Relaxed structures from a DFT study of the reaction O-Co(C5H5)* + H2S → O-Co(SH)* + CpH (co-reactant's ligand exchange; following O-H* + CoCp2 → O-Co(C5H5)* + CpH; the grafted Co is bonded to one O and one OH of the surface) on α-cristobalite SiO2(101) with 4.9 single silanols per nm²

They can include metastable forms and reference structures, such as a clean host or a free molecule. Learned potentials proposed many of the starting structures, and made any amorphous part.

A slab (C5CoH22O64SSi32, net moment 1 μB), relaxed in r2SCAN+rVV10 with the first 40 atoms held:
125
Lattice="12.8567 0 0 -2.0524 12.6918 0 0 0 25" pbc="T T F"
H 7.08 2.814 6
H 3.353 5.987 6
H -0.375 9.16 6
H 8.755 12.333 6
H 1.73 0.184 6.474
H 10.859 3.357 6.474
H 7.132 6.53 6.474
H 3.405 9.703 6.474
O 5.86 1.102 7.332
O 2.133 4.275 7.332
O 11.262 7.448 7.332
O 7.535 10.621 7.332
Si 6.589 2.542 7.355
Si 2.862 5.715 7.355
Si -0.866 8.888 7.355
Si 8.264 12.061 7.355
Si 2.254 0.294 7.843
O 9.266 0.518 7.774
Si 11.383 3.467 7.843
O 5.539 3.691 7.774
Si 7.656 6.64 7.843
O 1.812 6.864 7.774
Si 3.929 9.813 7.843
O 10.942 10.037 7.774
O 0 2.816 7.898
O 9.129 5.989 7.898
O 5.402 9.162 7.898
O 1.675 12.335 7.898
Si 5.232 0.017 8.345
O 2.383 1.84 8.29
Si 1.505 3.19 8.345
O 11.512 5.013 8.29
Si 10.634 6.363 8.345
O 7.785 8.186 8.29
Si 6.907 9.536 8.345
O 4.058 11.358 8.29
O 7.806 2.577 8.414
O 4.078 5.75 8.414
O 0.351 8.923 8.414
O 9.48 12.096 8.414
Si 10.773 11.238 8.848
Si 9.106 1.72 8.852
O 10.408 2.676 8.864
Si 5.376 4.891 8.86
O 6.681 5.845 8.865
Si 1.65 8.07 8.861
O 2.959 9.015 8.863
O -0.776 12.188 8.866
O 5.309 0.64 9.824
O 1.532 3.815 9.833
O 10.661 6.997 9.827
O 6.927 10.168 9.827
O 10.503 10.667 10.332
O 8.922 1.15 10.352
O 5.177 4.336 10.368
O 1.451 7.553 10.382
Si 4.612 0.359 11.248
O 0.064 2.146 11.239
O 9.195 5.328 11.23
O 1.776 11.64 11.183
Si 0.873 3.55 11.277
Si 9.987 6.74 11.264
O 5.514 8.473 11.256
Si 6.273 9.907 11.272
O 3.587 1.581 11.517
O -0.125 4.772 11.626
O 8.97 7.944 11.607
O 5.239 11.097 11.619
Si 11.045 10.847 11.844
Si 9.385 1.359 11.889
Si 5.628 4.507 11.917
Si 1.901 7.767 11.928
O -0.342 10.215 11.953
O 10.853 0.746 12.148
O 7.118 3.934 12.15
O 3.376 7.157 12.16
O 9.495 2.923 12.278
O 5.701 6.064 12.347
O -1.687 12.406 12.254
O 5.748 0.378 12.404
Si 12.406 1.1 12.374
O 2.028 3.518 12.41
Si 8.666 4.303 12.378
O 11.145 6.747 12.396
Si 4.93 7.48 12.405
O 1.987 9.307 12.397
O 7.442 9.944 12.39
Si 1.152 10.709 12.376
Si 3.354 2.634 12.721
O 8.327 0.577 12.824
O 4.602 3.661 12.845
Si -0.381 5.9 12.758
Si 8.752 9.07 12.752
O 10.035 10.054 12.839
Si 5.036 12.234 12.757
O 0.865 6.926 12.855
O 1.226 11.564 13.723
O -0.208 1.77 13.843
O 8.896 5.006 13.834
H 3.143 0.792 13.934
O 5.143 8.208 13.854
O 3.07 1.763 14.073
H -0.619 8.925 14.139
H 0.698 1.706 14.174
H 9.799 4.96 14.176
O -0.721 5.183 14.182
H 6.05 8.208 14.191
O 8.413 8.352 14.174
H 4.806 10.555 14.201
O 4.88 11.518 14.213
H -0.373 4.295 14.321
H 8.728 7.449 14.298
C -0.3 9.26 15.114
Co 0.963 10.865 15.441
H 1.559 8.068 15.469
H 3.469 12.109 15.539
H 10.978 10.758 15.647
H 4.162 0.784 15.823
C 0.848 8.798 15.822
C -0.978 10.231 15.921
S 2.398 12.269 16.364
C 0.92 9.53 17.026
C -0.219 10.413 17.093
H 1.697 9.452 17.772
H -0.435 11.102 17.894

A slab (C5CoH22O64SSi32, net moment 1 μB), relaxed in r2SCAN+rVV10 with the first 40 atoms held:
125
Lattice="12.8567 0 0 -2.0524 12.6918 0 0 0 25" pbc="T T F"
H 7.08 2.814 6
H 3.353 5.987 6
H -0.375 9.16 6
H 8.755 12.333 6
H 1.73 0.184 6.474
H 10.859 3.357 6.474
H 7.132 6.53 6.474
H 3.405 9.703 6.474
O 5.86 1.102 7.332
O 2.133 4.275 7.332
O 11.262 7.448 7.332
O 7.535 10.621 7.332
Si 6.589 2.542 7.355
Si 2.862 5.715 7.355
Si -0.866 8.888 7.355
Si 8.264 12.061 7.355
Si 2.254 0.294 7.843
O 9.266 0.518 7.774
Si 11.383 3.467 7.843
O 5.539 3.691 7.774
Si 7.656 6.64 7.843
O 1.812 6.864 7.774
Si 3.929 9.813 7.843
O 10.942 10.037 7.774
O 0 2.816 7.898
O 9.129 5.989 7.898
O 5.402 9.162 7.898
O 1.675 12.335 7.898
Si 5.232 0.017 8.345
O 2.383 1.84 8.29
Si 1.505 3.19 8.345
O 11.512 5.013 8.29
Si 10.634 6.363 8.345
O 7.785 8.186 8.29
Si 6.907 9.536 8.345
O 4.058 11.358 8.29
O 7.806 2.577 8.414
O 4.078 5.75 8.414
O 0.351 8.923 8.414
O 9.48 12.096 8.414
Si 10.774 11.238 8.847
Si 9.106 1.72 8.852
O 10.407 2.676 8.864
Si 5.376 4.891 8.86
O 6.681 5.845 8.864
Si 1.65 8.069 8.86
O 2.958 9.015 8.863
O -0.775 12.188 8.866
O 5.295 0.637 9.828
O 1.53 3.823 9.829
O 10.66 6.999 9.827
O 6.931 10.171 9.826
O 10.506 10.665 10.332
O 8.928 1.15 10.354
O 5.18 4.337 10.368
O 1.452 7.544 10.379
O 0.072 2.151 11.24
O 9.19 5.334 11.232
O 5.503 8.482 11.248
O 1.764 11.653 11.212
Si 4.605 0.369 11.259
Si 0.869 3.561 11.272
Si 9.984 6.745 11.263
Si 6.269 9.911 11.267
O 3.59 1.595 11.537
O -0.139 4.776 11.616
O 8.968 7.952 11.604
O 5.239 11.107 11.607
Si 11.045 10.85 11.844
Si 9.392 1.363 11.891
Si 5.629 4.515 11.917
Si 1.902 7.759 11.924
O -0.345 10.212 11.964
O 10.861 0.757 12.159
O 7.117 3.937 12.155
O 3.378 7.151 12.161
O -1.684 12.409 12.249
O 9.494 2.928 12.275
O 5.711 6.074 12.338
O 5.75 0.386 12.408
Si 12.417 1.107 12.378
O 2.028 3.551 12.401
Si 8.665 4.308 12.38
O 11.141 6.754 12.396
Si 4.93 7.485 12.399
O 1.99 9.301 12.383
O 7.433 9.945 12.391
Si 1.151 10.7 12.392
Si 3.344 2.66 12.731
Si 8.747 9.076 12.75
Si 5.039 12.24 12.748
O 8.333 0.577 12.824
O 4.598 3.681 12.849
Si -0.387 5.901 12.753
O 10.026 10.063 12.837
O 0.864 6.92 12.851
O -0.185 1.775 13.845
O 8.901 5.009 13.836
O 5.151 8.217 13.845
O 1.231 11.516 13.761
H 3.155 0.859 14.018
O 3.021 1.823 14.091
H -0.678 8.873 14.09
H 0.731 1.737 14.155
H 9.806 4.964 14.172
O -0.729 5.182 14.175
H 6.059 8.207 14.178
O 8.408 8.357 14.172
H 4.831 10.541 14.174
O 4.876 11.507 14.199
H -0.368 4.301 14.322
H 8.737 7.461 14.303
C -0.39 9.202 15.076
H 3.436 12.023 15.403
H 1.39 7.927 15.529
Co 0.924 10.754 15.451
H 10.939 10.783 15.514
C 0.699 8.695 15.841
C -1.059 10.216 15.84
S 2.403 12.181 16.28
C 0.751 9.445 17.035
C -0.354 10.375 17.046
H 3.049 11.515 17.255
H 1.488 9.339 17.817
H -0.577 11.082 17.831

A slab (C5CoH22O64SSi32, net moment 1 μB), relaxed in r2SCAN+rVV10 with the first 40 atoms held:
125
Lattice="12.8567 0 0 -2.0524 12.6918 0 0 0 25" pbc="T T F"
H 7.08 2.814 6
H 3.353 5.987 6
H -0.375 9.16 6
H 8.755 12.333 6
H 1.73 0.184 6.474
H 10.859 3.357 6.474
H 7.132 6.53 6.474
H 3.405 9.703 6.474
O 5.86 1.102 7.332
O 2.133 4.275 7.332
O 11.262 7.448 7.332
O 7.535 10.621 7.332
Si 6.589 2.542 7.355
Si 2.862 5.715 7.355
Si -0.866 8.888 7.355
Si 8.264 12.061 7.355
Si 2.254 0.294 7.843
O 9.266 0.518 7.774
Si 11.383 3.467 7.843
O 5.539 3.691 7.774
Si 7.656 6.64 7.843
O 1.812 6.864 7.774
Si 3.929 9.813 7.843
O 10.942 10.037 7.774
O 0 2.816 7.898
O 9.129 5.989 7.898
O 5.402 9.162 7.898
O 1.675 12.335 7.898
Si 5.232 0.017 8.345
O 2.383 1.84 8.29
Si 1.505 3.19 8.345
O 11.512 5.013 8.29
Si 10.634 6.363 8.345
O 7.785 8.186 8.29
Si 6.907 9.536 8.345
O 4.058 11.358 8.29
O 7.806 2.577 8.414
O 4.078 5.75 8.414
O 0.351 8.923 8.414
O 9.48 12.096 8.414
Si 9.107 1.721 8.847
Si 10.776 11.239 8.844
O 10.408 2.677 8.864
Si 5.375 4.891 8.86
O 6.68 5.845 8.865
Si 1.646 8.068 8.857
O 2.959 9.011 8.864
O -0.774 12.19 8.865
O 5.323 0.63 9.831
O 1.552 3.827 9.826
O 10.643 6.996 9.831
O 6.929 10.142 9.842
O 8.936 1.135 10.342
O 10.527 10.667 10.329
O 5.171 4.329 10.365
O 1.402 7.546 10.366
O 0.104 2.135 11.206
O 1.844 11.583 11.187
Si 4.643 0.319 11.256
Si 0.902 3.542 11.269
O 9.208 5.337 11.268
Si 10.004 6.747 11.289
O 5.532 8.462 11.315
Si 6.312 9.882 11.306
O 3.599 1.52 11.54
O -0.109 4.743 11.636
O 9.001 7.953 11.666
O 5.286 11.083 11.662
Si -1.751 10.853 11.825
Si 9.441 1.357 11.862
Si 5.647 4.472 11.91
Si 1.914 7.71 11.894
O -0.291 10.191 11.923
O 3.386 7.061 12.006
O 10.906 0.73 12.11
O 7.136 3.882 12.098
O 9.541 2.919 12.242
O -1.607 12.414 12.224
Si 12.458 1.09 12.343
O 5.778 0.345 12.419
O 2.061 3.494 12.399
Si 8.673 4.278 12.378
O 5.717 6.021 12.37
O 11.189 6.738 12.39
Si 4.91 7.416 12.394
O 2.037 9.242 12.398
O 7.482 9.923 12.423
Si 1.206 10.649 12.371
Si 3.373 2.599 12.723
O 8.399 0.572 12.818
O 4.634 3.609 12.841
Si -0.356 5.874 12.768
Si 8.827 9.099 12.803
O 10.09 10.105 12.837
Si 5.091 12.252 12.762
O 0.906 6.882 12.858
O 1.276 11.493 13.725
O -0.174 1.763 13.815
H 3.156 0.775 13.95
O 8.814 4.913 13.864
O 5.072 8.024 13.894
O 3.071 1.743 14.084
H -0.632 8.869 14.108
H 4.687 8.89 14.063
H 0.731 1.711 14.15
H 9.707 5.074 14.193
O -0.687 5.163 14.194
H -0.408 4.247 14.3
O 8.729 8.484 14.296
O 4.928 11.589 14.256
H 8.089 7.783 14.45
H 5.754 11.5 14.74
C -0.333 9.214 15.086
Co 0.931 10.815 15.436
H 1.502 8.006 15.505
H 3.387 12.145 15.526
H 10.937 10.717 15.561
C 0.792 8.749 15.831
H 4.053 0.755 15.925
C -1.027 10.194 15.866
S 2.34 12.221 16.388
C 0.833 9.489 17.031
C -0.301 10.382 17.057
H 1.585 9.414 17.802
H -0.537 11.076 17.848

A slab (C5CoH22O64SSi32, net moment 3 μB), relaxed in r2SCAN+rVV10 with the first 40 atoms held:
125
Lattice="12.8567 0 0 -2.0524 12.6918 0 0 0 25" pbc="T T F"
H 7.08 2.814 6
H 3.353 5.987 6
H -0.375 9.16 6
H 8.755 12.333 6
H 1.73 0.184 6.474
H 10.859 3.357 6.474
H 7.132 6.53 6.474
H 3.405 9.703 6.474
O 5.86 1.102 7.332
O 2.133 4.275 7.332
O 11.262 7.448 7.332
O 7.535 10.621 7.332
Si 6.589 2.542 7.355
Si 2.862 5.715 7.355
Si -0.866 8.888 7.355
Si 8.264 12.061 7.355
Si 2.254 0.294 7.843
O 9.266 0.518 7.774
Si 11.383 3.467 7.843
O 5.539 3.691 7.774
Si 7.656 6.64 7.843
O 1.812 6.864 7.774
Si 3.929 9.813 7.843
O 10.942 10.037 7.774
O 0 2.816 7.898
O 9.129 5.989 7.898
O 5.402 9.162 7.898
O 1.675 12.335 7.898
Si 5.232 0.017 8.345
O 2.383 1.84 8.29
Si 1.505 3.19 8.345
O 11.512 5.013 8.29
Si 10.634 6.363 8.345
O 7.785 8.186 8.29
Si 6.907 9.536 8.345
O 4.058 11.358 8.29
O 7.806 2.577 8.414
O 4.078 5.75 8.414
O 0.351 8.923 8.414
O 9.48 12.096 8.414
Si 10.781 11.24 8.85
Si 9.105 1.719 8.85
O 10.406 2.676 8.864
Si 5.375 4.89 8.856
O 6.679 5.845 8.865
Si 1.652 8.069 8.859
O 2.957 9.019 8.862
O -0.776 12.196 8.862
O 5.275 0.668 9.814
O 1.532 3.83 9.826
O 10.619 6.992 9.835
O 6.926 10.169 9.827
O 8.922 1.126 10.343
O 5.163 4.311 10.349
O 10.588 10.668 10.348
O 1.471 7.539 10.378
Si 4.555 0.405 11.228
O 0.012 2.212 11.229
O 1.723 11.684 11.163
Si 0.85 3.598 11.263
O 9.147 5.386 11.31
Si 9.954 6.789 11.291
O 5.469 8.506 11.262
Si 6.246 9.926 11.262
O 3.539 1.622 11.527
O -0.133 4.838 11.589
O 8.977 8.027 11.639
O 5.221 11.14 11.572
Si 9.383 1.363 11.877
Si 5.62 4.499 11.893
Si 1.923 7.776 11.92
Si 11.076 10.91 11.873
O 7.094 3.89 12.125
O -0.325 10.282 12.14
O 10.848 0.756 12.164
O 9.485 2.932 12.221
O 3.384 7.15 12.194
O -1.662 12.484 12.218
O 5.726 6.065 12.274
O 2.033 9.33 12.33
O 5.714 0.438 12.367
Si 12.396 1.153 12.368
O 1.991 3.569 12.409
Si 8.629 4.293 12.398
O 11.137 6.79 12.4
Si 4.947 7.469 12.405
O 7.392 9.977 12.4
Si 1.216 10.738 12.405
Si 3.314 2.685 12.73
Si -0.382 5.949 12.735
Si 4.991 12.286 12.685
O 8.318 0.573 12.816
O 4.571 3.7 12.835
Si 8.741 9.163 12.777
O 10.01 10.166 12.84
O 0.855 6.982 12.852
O -0.212 1.826 13.834
O 1.475 11.544 13.755
O 8.791 4.878 13.9
O 5.229 8.139 13.867
H 3.212 0.911 14.083
O 3.002 1.863 14.099
O 4.664 11.535 14.126
H 0.698 1.771 14.158
H 9.688 5.024 14.22
O -0.687 5.221 14.166
H 6.129 8.037 14.205
O 8.42 8.522 14.229
H -0.364 4.32 14.287
H 5.199 10.756 14.326
H -1.027 8.731 14.471
H 9.184 8.262 14.773
Co 2.736 11.166 15.101
H -1.073 7.066 15.473
S 11.364 8.33 15.668
H 1.929 8.55 16.173
H 4.478 9.349 16.469
C 2.254 9.527 16.499
C 3.603 9.957 16.643
H 0.333 10.598 16.827
C 1.411 10.603 16.875
C 3.582 11.313 17.087
C 2.225 11.71 17.212
H 4.443 11.932 17.286
H 1.877 12.686 17.518

A slab (CoH16O64SSi32, net moment 1 μB), relaxed in r2SCAN+rVV10 with the first 40 atoms held:
114
Lattice="12.8567 0 0 -2.0524 12.6918 0 0 0 25" pbc="T T F"
H 7.08 2.814 6
H 3.353 5.987 6
H -0.375 9.16 6
H 8.755 12.333 6
H 1.73 0.184 6.474
H 10.859 3.357 6.474
H 7.132 6.53 6.474
H 3.405 9.703 6.474
O 5.86 1.102 7.332
O 2.133 4.275 7.332
O 11.262 7.448 7.332
O 7.535 10.621 7.332
Si 6.589 2.542 7.355
Si 2.862 5.715 7.355
Si -0.866 8.888 7.355
Si 8.264 12.061 7.355
Si 2.254 0.294 7.843
O 9.266 0.518 7.774
Si 11.383 3.467 7.843
O 5.539 3.691 7.774
Si 7.656 6.64 7.843
O 1.812 6.864 7.774
Si 3.929 9.813 7.843
O 10.942 10.037 7.774
O 0 2.816 7.898
O 9.129 5.989 7.898
O 5.402 9.162 7.898
O 1.675 12.335 7.898
Si 5.232 0.017 8.345
O 2.383 1.84 8.29
Si 1.505 3.19 8.345
O 11.512 5.013 8.29
Si 10.634 6.363 8.345
O 7.785 8.186 8.29
Si 6.907 9.536 8.345
O 4.058 11.358 8.29
O 7.806 2.577 8.414
O 4.078 5.75 8.414
O 0.351 8.923 8.414
O 9.48 12.096 8.414
Si 9.112 1.726 8.835
Si 10.774 11.237 8.85
O 10.409 2.681 8.863
Si 5.374 4.892 8.859
O 6.679 5.844 8.863
Si 1.645 8.064 8.856
O 2.955 9.014 8.864
O -0.774 12.188 8.863
O 1.539 3.83 9.823
O 10.643 7.013 9.821
O 6.943 10.128 9.848
O 5.322 0.593 9.864
O 8.945 1.142 10.328
O 10.508 10.684 10.338
O 5.166 4.318 10.357
O 1.41 7.501 10.35
O 1.713 11.585 11.126
O 0.071 2.156 11.208
O 9.132 5.4 11.227
Si 4.566 0.281 11.253
Si 0.877 3.561 11.264
Si 9.975 6.783 11.269
O 5.479 8.474 11.295
Si 6.308 9.858 11.302
O 3.61 1.525 11.593
O -0.133 4.763 11.621
O 8.994 8.01 11.632
O 5.337 11.122 11.634
Si 9.437 1.437 11.836
Si 5.633 4.496 11.902
Si 1.878 7.698 11.89
Si 11.032 10.881 11.856
O -0.382 10.193 11.99
O 10.867 0.773 12.148
O 7.118 3.896 12.103
O 3.352 7.072 12.072
O 9.551 2.999 12.179
O -1.652 12.445 12.233
O 5.71 6.052 12.321
O 1.973 9.252 12.309
Si 1.126 10.64 12.344
Si 12.428 1.128 12.364
O 2.046 3.517 12.379
Si 8.649 4.335 12.352
O 11.139 6.734 12.383
Si 4.884 7.44 12.413
O 5.66 0.149 12.511
O 7.424 9.894 12.465
Si 3.354 2.639 12.749
Si 5.136 12.287 12.707
O 8.308 0.723 12.761
O 4.617 3.645 12.838
Si -0.401 5.882 12.763
Si 8.795 9.095 12.825
O 0.857 6.892 12.852
O 9.998 10.165 12.859
O 1.258 11.474 13.711
O -0.203 1.822 13.82
O 8.81 4.965 13.835
O 5.111 8.092 13.872
H 3.084 0.883 14.102
O 3.035 1.853 14.137
H 0.687 1.76 14.191
H 9.705 5.1 14.171
O -0.751 5.16 14.177
Co 3.022 11.444 14.234
H -0.434 4.262 14.315
O 8.72 8.425 14.287
O 4.988 11.701 14.261
H 8.118 7.69 14.43
H 4.37 8.483 14.378
H 5.55 10.973 14.555
H 1.815 9.291 15.332
S 3.014 9.823 15.635

A slab (CoH16O64SSi32, net moment 3 μB), relaxed in r2SCAN+rVV10 with the first 40 atoms held:
114
Lattice="12.8567 0 0 -2.0524 12.6918 0 0 0 25" pbc="T T F"
H 7.08 2.814 6
H 3.353 5.987 6
H -0.375 9.16 6
H 8.755 12.333 6
H 1.73 0.184 6.474
H 10.859 3.357 6.474
H 7.132 6.53 6.474
H 3.405 9.703 6.474
O 5.86 1.102 7.332
O 2.133 4.275 7.332
O 11.262 7.448 7.332
O 7.535 10.621 7.332
Si 6.589 2.542 7.355
Si 2.862 5.715 7.355
Si -0.866 8.888 7.355
Si 8.264 12.061 7.355
Si 2.254 0.294 7.843
O 9.266 0.518 7.774
Si 11.383 3.467 7.843
O 5.539 3.691 7.774
Si 7.656 6.64 7.843
O 1.812 6.864 7.774
Si 3.929 9.813 7.843
O 10.942 10.037 7.774
O 0 2.816 7.898
O 9.129 5.989 7.898
O 5.402 9.162 7.898
O 1.675 12.335 7.898
Si 5.232 0.017 8.345
O 2.383 1.84 8.29
Si 1.505 3.19 8.345
O 11.512 5.013 8.29
Si 10.634 6.363 8.345
O 7.785 8.186 8.29
Si 6.907 9.536 8.345
O 4.058 11.358 8.29
O 7.806 2.577 8.414
O 4.078 5.75 8.414
O 0.351 8.923 8.414
O 9.48 12.096 8.414
Si 9.106 1.72 8.849
Si 10.78 11.239 8.85
O 10.408 2.675 8.865
Si 5.375 4.892 8.858
O 6.68 5.844 8.864
Si 1.648 8.065 8.853
O 2.955 9.016 8.865
O -0.774 12.194 8.863
O 5.285 0.645 9.83
O 1.539 3.833 9.822
O 10.63 6.997 9.83
O 6.944 10.155 9.835
O 8.919 1.139 10.347
O 10.578 10.674 10.346
O 5.166 4.332 10.36
O 1.426 7.503 10.351
O 0.067 2.172 11.215
O 5.52 8.454 11.248
O 1.76 11.643 11.19
Si 4.586 0.366 11.251
Si 0.867 3.58 11.262
O 9.187 5.352 11.281
Si 9.98 6.766 11.288
Si 6.295 9.873 11.279
O 3.574 1.574 11.581
O -0.14 4.789 11.607
O 8.979 7.982 11.646
O 5.259 11.082 11.602
Si 9.411 1.361 11.873
Si 5.638 4.505 11.903
Si 1.911 7.696 11.884
Si 11.081 10.888 11.87
O 10.877 0.747 12.125
O 7.115 3.892 12.106
O 3.382 7.06 12.074
O -0.316 10.246 12.082
O -1.635 12.456 12.241
O 9.498 2.92 12.259
O 5.732 6.058 12.336
O 2.045 9.253 12.293
O 5.742 0.359 12.403
Si 12.425 1.131 12.359
O 2.025 3.558 12.392
Si 8.65 4.293 12.391
O 11.16 6.769 12.391
Si 4.915 7.452 12.379
O 7.428 9.922 12.427
Si 1.221 10.65 12.373
Si 3.338 2.681 12.742
Si 5.052 12.25 12.687
O 8.359 0.549 12.813
O 4.604 3.68 12.84
Si -0.385 5.904 12.759
O 0.882 6.907 12.849
Si 8.79 9.111 12.802
O 10.025 10.147 12.836
O -0.218 1.823 13.82
O 5.149 8.224 13.785
O 1.486 11.389 13.778
O 8.786 4.926 13.876
H 3.208 0.953 14.143
O 3.013 1.9 14.136
H 0.679 1.775 14.178
H 9.675 5.094 14.212
O -0.715 5.176 14.175
O 4.782 11.498 14.164
H -0.424 4.265 14.288
O 8.691 8.473 14.281
H 5.389 10.762 14.338
H 8.032 7.792 14.436
H 4.485 8.247 14.497
Co 2.907 10.982 14.857
S 3.417 9.371 16.24
H 2.184 8.84 16.321

A slab (CoH16O64SSi32, net moment 1 μB), relaxed in r2SCAN+rVV10 with the first 40 atoms held:
114
Lattice="12.8567 0 0 -2.0524 12.6918 0 0 0 25" pbc="T T F"
H 7.08 2.814 6
H 3.353 5.987 6
H -0.375 9.16 6
H 8.755 12.333 6
H 1.73 0.184 6.474
H 10.859 3.357 6.474
H 7.132 6.53 6.474
H 3.405 9.703 6.474
O 5.86 1.102 7.332
O 2.133 4.275 7.332
O 11.262 7.448 7.332
O 7.535 10.621 7.332
Si 6.589 2.542 7.355
Si 2.862 5.715 7.355
Si -0.866 8.888 7.355
Si 8.264 12.061 7.355
Si 2.254 0.294 7.843
O 9.266 0.518 7.774
Si 11.383 3.467 7.843
O 5.539 3.691 7.774
Si 7.656 6.64 7.843
O 1.812 6.864 7.774
Si 3.929 9.813 7.843
O 10.942 10.037 7.774
O 0 2.816 7.898
O 9.129 5.989 7.898
O 5.402 9.162 7.898
O 1.675 12.335 7.898
Si 5.232 0.017 8.345
O 2.383 1.84 8.29
Si 1.505 3.19 8.345
O 11.512 5.013 8.29
Si 10.634 6.363 8.345
O 7.785 8.186 8.29
Si 6.907 9.536 8.345
O 4.058 11.358 8.29
O 7.806 2.577 8.414
O 4.078 5.75 8.414
O 0.351 8.923 8.414
O 9.48 12.096 8.414
Si 9.106 1.72 8.849
O 10.408 2.675 8.865
Si 5.377 4.892 8.858
O 6.68 5.846 8.864
Si 1.65 8.067 8.86
O 2.956 9.019 8.862
Si 10.777 11.237 8.852
O -0.776 12.191 8.864
O 5.28 0.646 9.828
O 1.52 3.824 9.828
O 10.645 7.002 9.825
O 6.934 10.171 9.826
O 8.916 1.144 10.348
O 10.547 10.665 10.343
O 5.182 4.327 10.362
O 1.46 7.53 10.373
Si 4.556 0.384 11.24
O 0.046 2.179 11.248
O 9.169 5.351 11.239
O 5.474 8.49 11.228
O 1.714 11.67 11.182
Si 0.85 3.587 11.273
Si 9.966 6.763 11.263
Si 6.257 9.904 11.258
O 3.559 1.611 11.546
O -0.15 4.808 11.61
O 8.953 7.976 11.596
O 5.231 11.117 11.581
Si 9.39 1.368 11.879
Si 5.63 4.518 11.91
Si 1.907 7.754 11.92
Si 11.037 10.869 11.873
O -0.357 10.239 12.075
O 10.85 0.753 12.152
O 7.112 3.93 12.159
O 3.381 7.148 12.169
O -1.687 12.436 12.245
O 9.486 2.93 12.259
O 5.722 6.08 12.31
O 2.006 9.312 12.326
O 5.707 0.381 12.4
Si 12.402 1.126 12.383
O 2.01 3.576 12.401
Si 8.659 4.312 12.384
O 11.122 6.777 12.392
Si 4.934 7.485 12.396
O 7.397 9.95 12.404
Si 1.164 10.698 12.384
Si 3.325 2.69 12.736
Si 5.017 12.267 12.684
O 8.322 0.572 12.812
O 4.589 3.696 12.84
Si -0.402 5.933 12.753
O 0.855 6.941 12.845
Si 8.726 9.09 12.753
O 9.985 10.099 12.834
O 8.902 4.991 13.844
O 5.202 8.215 13.829
O 1.363 11.514 13.755
O -0.226 1.79 13.851
H 3.151 0.916 14.079
O 3.012 1.878 14.111
O 4.731 11.518 14.148
H 0.675 1.741 14.197
H 9.809 4.946 14.179
O -0.767 5.218 14.17
H 6.081 8.09 14.211
O 8.38 8.37 14.17
H 5.214 10.695 14.316
H -0.322 4.394 14.391
H 8.79 7.52 14.359
Co 2.832 11.324 14.833
S 3.29 10.05 16.477
H 2.119 10.146 17.134

A slab (CoH16O64SSi32, net moment 3 μB), relaxed in r2SCAN+rVV10 with the first 40 atoms held:
114
Lattice="12.8567 0 0 -2.0524 12.6918 0 0 0 25" pbc="T T F"
H 7.08 2.814 6
H 3.353 5.987 6
H -0.375 9.16 6
H 8.755 12.333 6
H 1.73 0.184 6.474
H 10.859 3.357 6.474
H 7.132 6.53 6.474
H 3.405 9.703 6.474
O 5.86 1.102 7.332
O 2.133 4.275 7.332
O 11.262 7.448 7.332
O 7.535 10.621 7.332
Si 6.589 2.542 7.355
Si 2.862 5.715 7.355
Si -0.866 8.888 7.355
Si 8.264 12.061 7.355
Si 2.254 0.294 7.843
O 9.266 0.518 7.774
Si 11.383 3.467 7.843
O 5.539 3.691 7.774
Si 7.656 6.64 7.843
O 1.812 6.864 7.774
Si 3.929 9.813 7.843
O 10.942 10.037 7.774
O 0 2.816 7.898
O 9.129 5.989 7.898
O 5.402 9.162 7.898
O 1.675 12.335 7.898
Si 5.232 0.017 8.345
O 2.383 1.84 8.29
Si 1.505 3.19 8.345
O 11.512 5.013 8.29
Si 10.634 6.363 8.345
O 7.785 8.186 8.29
Si 6.907 9.536 8.345
O 4.058 11.358 8.29
O 7.806 2.577 8.414
O 4.078 5.75 8.414
O 0.351 8.923 8.414
O 9.48 12.096 8.414
Si 9.107 1.721 8.848
O 10.408 2.676 8.865
Si 5.377 4.892 8.857
O 6.679 5.848 8.863
Si 1.648 8.066 8.854
O 2.956 9.016 8.864
Si 10.78 11.237 8.853
O -0.776 12.195 8.863
O 5.271 0.653 9.823
O 1.53 3.83 9.826
O 10.65 7.007 9.823
O 6.913 10.165 9.834
O 8.928 1.14 10.347
O 10.584 10.66 10.348
O 5.193 4.321 10.36
O 1.424 7.513 10.353
Si 4.568 0.386 11.244
O 0.078 2.17 11.242
O 9.176 5.361 11.238
O 1.743 11.662 11.205
Si 0.867 3.585 11.272
Si 9.977 6.769 11.264
O 5.489 8.5 11.285
Si 6.267 9.917 11.288
O 3.557 1.602 11.56
O -0.146 4.794 11.613
O 8.972 7.985 11.605
O 5.247 11.13 11.636
Si 9.424 1.376 11.869
Si 5.654 4.51 11.904
Si 1.917 7.708 11.885
Si 11.084 10.864 11.877
O 10.881 0.752 12.138
O 7.135 3.915 12.148
O 3.385 7.065 12.062
O -0.309 10.239 12.102
O 9.526 2.94 12.234
O -1.649 12.433 12.244
O 5.752 6.071 12.305
O 2.062 9.264 12.296
O 5.734 0.416 12.378
Si 12.434 1.118 12.376
O 2.027 3.583 12.402
Si 8.68 4.31 12.375
O 11.138 6.774 12.389
Si 4.913 7.448 12.388
O 7.431 9.966 12.41
Si 1.228 10.662 12.397
Si 3.34 2.695 12.738
Si 5.037 12.315 12.707
O 8.362 0.596 12.822
O 4.613 3.69 12.835
Si -0.393 5.922 12.752
O 0.874 6.92 12.84
Si 8.757 9.102 12.762
O 10.025 10.101 12.835
O -0.199 1.783 13.846
O 8.919 4.973 13.842
O 1.521 11.374 13.802
O 5.008 8.127 13.859
O 3.016 1.907 14.126
H 3.269 0.973 14.161
H 0.705 1.739 14.187
H 9.828 4.94 14.171
O -0.761 5.212 14.171
O 8.427 8.397 14.187
O 4.734 11.667 14.207
H 5.857 8.111 14.315
H -0.315 4.39 14.395
H 8.818 7.538 14.372
H 5.465 11.305 14.721
Co 2.943 10.78 14.846
S 3.494 9.539 16.514
H 3.022 10.325 17.502
